Computed values

compound & symmetry & case & theory & remark & b(⁹¹Zr) (axial hf coupling, A∥ = a + 2b) [MHz] \\
\hline
monoclinic ZrO$_{2}$ & P2$_{1}$/c & point defect V$_\text{Zr}$, charge -3, spin 1/2, about C1 symmetry, nucleus: Zr with 7 O at 1.96 to 2.32 Å, 4.68 Å from the atom with the most spin & r2SCAN on HSE06 geometries & this charge is never the stable one; the isotropic part lacks core polarization; in a test radical the isotropic part was over 25% off the all-electron value & -0.42 \\